DFT results

Au2AsPO8 [C2]; DFT (r2SCAN); G_Hill 16.96 GPa; E_VRH 42.97 GPa; ΔE_mix vs. C2/c AuPO4 and C2/c AuAsO4 4.224 meV per atom; ν (Hill average) 0.267; polycrystalline P-wave velocity 3.003 km s⁻¹; polycrystalline shear wave velocity 1.693 km s⁻¹
tetragonal Sc2ZrPd intermetallic [P4/mmm, No. 123]; SevenNet-0 (machine-learned potential) (remark: doubtful: it relaxed to a cell whose proportions differ from the given one's by over 8%); G_Hill 15.71 GPa; E_VRH 43.91 GPa; stiffness matrix element C11 96.27 GPa; stiffness matrix element C12 61.77 GPa; stiffness matrix element C13 64.87 GPa; stiffness matrix element C33 75.99 GPa
cubic ordered LiHf0.75Ti0.25RhPb [P-43m, No. 215]; DFT (PBEsol); G_Hill 56.84 GPa; E_VRH 148.9 GPa; maximum phonon frequency at Γ (simulation cell) 390.9 cm^-1; median of the optical transition energies 2.821 eV; ΔE_mix vs. F-43m LiHfRhPb and F-43m LiTiRhPb 1.608 meV per atom; ν (Hill average) 0.310
monoclinic ordered GeS1.5Se0.5 [Cm, No. 8]; PET-OMat-S+D3(BJ) (machine-learned potential); G_Hill 8.64 GPa; E_VRH 21.92 GPa; ν (Hill average) 0.268
orthorhombic sodium copper silver chloride Na4CuAgCl6 [Cmmm, No. 65]; MACE-MPA-0 (machine-learned potential); G_Hill 11.56 GPa; E_VRH 29.62 GPa; maximum phonon frequency at Γ (simulation cell) 219.1 cm^-1; ν (Hill average) 0.281; polycrystalline P-wave velocity 3.569 km s⁻¹; polycrystalline shear wave velocity 1.969 km s⁻¹
Zn2ZrSn3O10 [Cm]; rigid-ion Morse (force field); G_Hill 70.58 GPa; E_VRH 182.7 GPa; maximum phonon frequency at Γ (simulation cell) 976.1 cm^-1; ν (Hill average) 0.294; polycrystalline P-wave velocity 6.436 km s⁻¹; polycrystalline shear wave velocity 3.476 km s⁻¹
orthorhombic zinc vanadium oxide ZnV2O6 [Amm2, No. 38]; PBEsol+U; G_Hill 16.70 GPa; E_VRH 46.64 GPa; ν (Hill average) 0.397; polycrystalline P-wave velocity 5.496 km s⁻¹; polycrystalline shear wave velocity 2.275 km s⁻¹
monoclinic ordered In0.1Ga0.1Al0.8As0.4Sb0.6 [Pm, No. 6]; DFT (PBEsol); G_Hill 29.03 GPa; E_VRH 74.40 GPa; maximum phonon frequency at Γ (simulation cell) 357.2 cm^-1; ΔE_mix vs. R3m InAl4As2Sb3 and R3m GaAl4As2Sb3 0.615 meV per atom; ν (Hill average) 0.282; theoretical Vickers hardness (Hv, empirical model) 4.383 GPa
rhombohedral La8Ge3Se5 [R-3m, No. 166]; PET-OMat-S (machine-learned potential); G_Hill 32.89 GPa; E_VRH 83.47 GPa; stiffness matrix element C11 102.8 GPa; stiffness matrix element C12 33.11 GPa; stiffness matrix element C13 45.92 GPa; stiffness matrix element C33 86.06 GPa
HfCoNiIn [F-43m]; DFT (r2SCAN) (remark: doubtful); G_Hill 84.45 GPa; E_VRH 214.2 GPa; stiffness matrix element C11 231.5 GPa; stiffness matrix element C12 114.9 GPa; stiffness matrix element C44 108.3 GPa; ν (Hill average) 0.268
trigonal Co3PtNi2 intermetallic [P3m1, No. 156]; EAM (force field); G_Hill 61.61 GPa; E_VRH 165.6 GPa; stiffness matrix element C11 275.1 GPa; stiffness matrix element C12 134.9 GPa; stiffness matrix element C13 116.0 GPa; stiffness matrix element C33 306.0 GPa
Y2ScN3 [P-3m1]; DFT (PBEsol); G_Hill 133.5 GPa; E_VRH 321.6 GPa; stiffness matrix element C11 354.6 GPa; stiffness matrix element C12 95.40 GPa; stiffness matrix element C13 92.05 GPa; stiffness matrix element C33 366.1 GPa
monoclinic Sc6BiSb3Te2 [C2, No. 5]; MACE-MPA-0 (machine-learned potential); G_Hill 38.80 GPa; E_VRH 96.28 GPa; maximum phonon frequency at Γ (simulation cell) 198.7 cm^-1; ΔE_mix vs. C2/c Sc3Sb2Te and C2/c Sc3Bi2Te 0.351 meV per atom; ν (Hill average) 0.241; polycrystalline P-wave velocity 4.402 km s⁻¹
triclinic ordered Ga2Te2.5Se0.5 [P1, No. 1]; PET-OMat-S+D3(BJ) (machine-learned potential); G_Hill 17.98 GPa; E_VRH 44.69 GPa; maximum phonon frequency at Γ (simulation cell) 255.1 cm^-1; ΔE_mix vs. Cc Ga2Se3 and Cc Ga2Te3 3.857 meV per atom; ν (Hill average) 0.243; polycrystalline P-wave velocity 3.095 km s⁻¹
hexagonal HfMnPd6 intermetallic [P6_3/mmc, No. 194]; PET-OMat-S (machine-learned potential); G_Hill 58.01 GPa; E_VRH 157.7 GPa; stiffness matrix element C11 238.7 GPa; stiffness matrix element C12 160.2 GPa; stiffness matrix element C13 139.3 GPa; stiffness matrix element C33 330.2 GPa
monoclinic Fe3Pd3PtNi2 intermetallic [Cm, No. 8]; EAM (force field); G_Hill 45.78 GPa; E_VRH 125.5 GPa; maximum phonon frequency at Γ (simulation cell) 248.2 cm^-1; ΔE_mix vs. C2/m Fe3Pt4Ni2 and C2/m Fe3Pd4Ni2 21.54 meV per atom; ν (Hill average) 0.371; polycrystalline P-wave velocity 4.412 km s⁻¹
tetragonal Sr3Ca4 intermetallic [I4/mmm, No. 139]; PET-MAD-S 1.6 (machine-learned potential) (remark: doubtful: it relaxed to a cell whose proportions differ from the given one's by over 8%); G_Hill 7.16 GPa; E_VRH 18.52 GPa; stiffness matrix element C11 17.96 GPa; stiffness matrix element C12 12.23 GPa; stiffness matrix element C13 14.09 GPa; stiffness matrix element C33 17.33 GPa
nadorite (PbSbO2Cl); hybrid DFT (HSE06); G_Hill 25.14 GPa; E_VRH 64.89 GPa; ν (Hill average) 0.291; polycrystalline P-wave velocity 3.511 km s⁻¹; polycrystalline shear wave velocity 1.907 km s⁻¹; Debye temperature from elastic constants 237.2 K
cubic TaTi3Rh4Cu16 intermetallic [P-43m, No. 215]; PET-OMat-S (machine-learned potential); G_Hill 60.98 GPa; E_VRH 162.7 GPa; maximum phonon frequency at Γ (simulation cell) 381.4 cm^-1; ΔE_mix vs. F-43m TaRhCu4 and F-43m TiRhCu4 -0.843 meV per atom; ν (Hill average) 0.334; polycrystalline P-wave velocity 5.093 km s⁻¹
monoclinic calcium scandium silver telluride Ca2ScAgTe4 [P2/m, No. 10]; DFT (PBEsol); G_Hill 22.80 GPa; E_VRH 59.32 GPa; ν (Hill average) 0.301; polycrystalline P-wave velocity 3.827 km s⁻¹; polycrystalline shear wave velocity 2.042 km s⁻¹; Debye temperature from elastic constants 223.1 K
cubic scandium gallium nitride Sc6Ga2N [Fm-3m, No. 225]; PET-MAD-S 1.6 (machine-learned potential); G_Hill 41.91 GPa; E_VRH 108.2 GPa; stiffness matrix element C11 125.2 GPa; stiffness matrix element C12 66.40 GPa; stiffness matrix element C44 53.16 GPa; ν (Hill average) 0.290
trigonal BaBe2ZnB2O6F2 [P-3, No. 147]; SevenNet-0 (machine-learned potential); G_Hill 48.46 GPa; E_VRH 123.0 GPa; stiffness matrix element C11 266.4 GPa; stiffness matrix element C12 92.86 GPa; stiffness matrix element C13 39.32 GPa; stiffness matrix element C33 80.57 GPa
orthorhombic Ba6ZnHg2In3 intermetallic [Immm, No. 71]; MACE-MPA-0 (machine-learned potential); G_Hill 16.70 GPa; E_VRH 41.21 GPa; maximum phonon frequency at Γ (simulation cell) 84.44 cm^-1; ΔE_mix vs. Fm-3m Ba2ZnIn and Fm-3m Ba2HgIn 0.965 meV per atom; ν (Hill average) 0.234; polycrystalline P-wave velocity 2.829 km s⁻¹
tetragonal AgCu9 intermetallic [P4/m, No. 83]; SevenNet-l3i5 (machine-learned potential); G_Hill 35.60 GPa; E_VRH 98.43 GPa; stiffness matrix element C11 176.1 GPa; stiffness matrix element C12 111.6 GPa; stiffness matrix element C13 129.7 GPa; stiffness matrix element C33 160.2 GPa